Computed values

TiTaWMo (Cmm2), +0.8% biaxial strain in the (010) plane / PBE / calculated band gap 0.00 eV
GaAlAs2 (P3m1), at 1 GPa / GFN1-xTB (tight binding) / volume per atom 22.5 Å3/atom
Mn3AlC (Pm-3m) / PBEsol / lowest zone-centre optic mode frequency (negative when imaginary) 210.5 cm-1
Cu2ZrPd (P4/mmm) / EAM (force field) / bulk modulus 141 GPa